Computed values

Compound & Symmetry & Case & Method & Remark & Result & experiment \\
\hline
TiSSe & P63mc & sheet, 2 layers & optB88-vdW & doubtful & WF 5.60 eV & - \\
AgCuCl2 & P3m1 & - & GGA-PBE & - & hole effective mass mh* harmonically averaged over directions 0.837 m_e; modulus of rigidity (Hill average) 5.93 GPa; E_VRH 16.87 GPa; single-crystal elastic constant C11 40.09 GPa; single-crystal elastic constant C12 28.74 GPa & - \\
magnesium indium sulfide (MgIn2S4) & Fd-3m & - & GGA-PBE & - & static dielectric constant 12.6 & - \\
Ge2Si3 & C2/m & P substituting for Ge (next to 4 Ge), 1 in 12 & r2SCAN+rVV10 & doubtful: it includes the strain energy of another functional's geometry & substitution energy 0.57 eV & - \\
BN & P-6m2 & sheet, 4 layers & rVV10 & - & mean NN distance 1.455 Å; separation of the outermost nuclei along the surface normal 9.981 Å; mean spacing of neighbouring layers 3.326 Å & - \\
pyrite-type SnO2 & Pa-3 & (001) surface, 10.2 Å film & rigid-ion Morse (force field) & - & surface energy per unit area 2.30 J/m² & - \\
BaSrTiHfO6 & I-4 & (1 0 0) surface plane, d_slab = 5.7 Å & GGA-PBEsol & - & surface energy per unit area 1.01 J/m² & - \\
YCuTe2 & P3m1 & (11-20) surface plane, d_slab = 8.6 Å & GGA-PBEsol & - & mean NN distance 2.636 Å; distance between the top and bottom atomic planes of the slab 6.957 Å; minimum distance between any two atoms 2.515 Å & - \\
VWSi4 & Cmmm & (0 1 0) surface plane, d_slab = 11.7 Å & PET-OMat-S (machine-learned potential) & - & surface energy per unit area 2.20 J/m² & - \\
InAl5As6 & P-3m1 & Pb substitutional on Al (Pb_Al) (site 2 of 3), with 20% lead & RPBE & - & electronic DOS in a window of about ±0.4 eV centered on the Fermi energy 0.336 states/eV per atom & - \\
CuPt-ordered GaAlAs2 & R3m & (11-20) surface, 4.0 Å film & HSE06@PBE & - & calculated bandgap 2.38 eV & - \\
SrPd2As2 & P4/nmm & (100) surface, 6.6 Å film & GGA-PBEsol & - & calculated bandgap 0.00 eV & bulk SrPd2As2 (ThCr2Si2 type, collapsed tetragonal, I4/mmm): band gap 0 eV (a metal, no gap) \\
YFe2B2 & I4/mmm & (1 0 0) surface plane, d_slab = 3.6 Å & vdW-DF-cx & doubtful: it includes the strain energy of another functional's geometry & surface energy per unit area 2.77 J/m² & - \\
alpha-tantalum hemicarbide & P-3m1 & (10-10) surface plane, d_slab = 8.0 Å & GGA-PBEsol & - & surface energy per unit area 3.92 J/m² & - \\
CdMnS2 & R3m & In substitutional on Mn (In_Mn), with 14.3% indium & revPBE & - & total magnetic moment per cell 29.07 μ_B; maximum local spin moment 4.492 μ_B & - \\
zinc thiogallate (ZnGa2S4) & R-3m & two-dimensional structure, 2-layer & r2SCAN+D3(BJ) & - & energy of cleavage 0.27 J/m² & - \\
germanium nitride (Ge3N4) & P31c & neutral O at an interstitial site (O_i), supercell size: 28 atoms, chemical potential limit: N-rich & GGA-PBE & doubtful: it includes the strain energy of another functional's geometry & ΔEf 1.21 eV & - \\
TiRu2 & I41/amd & - & PET-MAD-S 1.6 (machine-learned potential) & - & bulk modulus B0 208 GPa & - \\
V3B2 & P4/mbm & (1 0 0) surface plane, d_slab = 11.4 Å & LDA & - & WF 4.39 eV & - \\
hcp Ru & P63/mmc & (0001) surface, 8.5 Å film & GGA-PBEsol & - & mean NN distance 2.568 Å; distance between the top and bottom atomic planes of the slab 6.225 Å; minimum distance between any two atoms 2.568 Å & - \\
ordered Zr0.5Ti0.5Si2 & F222 & - & r²SCAN & - & electronic DOS in a window of about ±0.4 eV centered on the Fermi energy 0.342 states/eV per atom & - \\
potassium tetrafluoroaluminate (KAlF4) & I-4m2 & (1 0 0) surface plane, d_slab = 14.6 Å & SevenNet-l3i5+D3(BJ) (machine-learned potential) & - & surface energy per unit area 0.29 J/m² & - \\
wurtzite AlN & P63mc & (11-20) surface, 6.3 Å film & r2SCAN+D4 & - & VBM depth below vacuum 6.01 eV & AlN (P63mc): ionisation energy 9.5 eV (air-exposed epitaxial film, unchanged after sputter and anneal, synchrotron ARUPS) \\
hexagonal-diamond germanium & P63/mmc & (10-11) surface plane, 7.8 Å thick hydrogen-passivated film & GGA-PBE & - & VBM depth below vacuum 4.63 eV & - \\